Calculated properties

We ran r²SCAN+rVV10 on Nb2Te2Se (C2/m) and found that its bulk modulus is 68 GPa.
When cubic zinc indium sulfide ZnIn5S8 (F-43m) is calculated with DFT-PBEsol, the bulk modulus is 68 GPa.